{"formula": "tetragonal P42/nmc Hf0.5Zr0.5O2 co-doped with Ga on 3.12% of cation sites and F on 1.56% of anion sites", "case": "fully relaxed Zr16Hf15GaO63F supercell, one special quasi-random structure", "xc": "r²SCAN+rVV10", "mean Born effective charge of Ga [e]": 3.28, "mean Born effective charge of Hf [e]": 5.28, "mean Born effective charge of Zr [e]": 5.37, "mean Born effective charge of O [e]": -2.65, "mean Born effective charge of F [e]": -1.62}